First-principles data

Within r²SCAN+U+rVV10, Cs4CaMn3Cl12 (space group Im-3m) is found to have a largest spin moment within a sphere of 4.46 μB.

Within r2SCAN, hexagonal TaFe₃B₂ (space group P6/mmm, no. 191) is found to have a largest spin moment within a sphere of 1.86 μB.

monoclinic PbGa₂UI₈ (space group P2/m, no. 10) was studied in r²SCAN+U, where its largest spin moment within a sphere equals 2.14 μB.

Within r2SCAN, monoclinic TaCoB (space group P2₁/m, no. 11) is found to have a largest spin moment within a sphere of 1.03 μB.

Within r²SCAN+rVV10, monoclinic K₃PuSb₂Se₆ (space group C2/m, no. 12) is found to have a largest spin moment within a sphere of 4.83 μB.

Within r2SCAN, AgPbF4 (space group I4/mcm) is found to have a largest spin moment within a sphere of 0.56 μB and a best other order less best altermagnet of -5.2 meV per magnetic atom.

Within r²SCAN+rVV10, cubic Rb₂LiCmI₆ (space group Fm3̄m, no. 225) is found to have a largest spin moment within a sphere of 6.80 μB.

orthorhombic ZnNiVO₄ (space group C222₁, no. 20) was studied in r²SCAN+U, where its largest spin moment within a sphere equals 1.67 μB and its best other order less best altermagnet equals -1.0 meV per magnetic atom.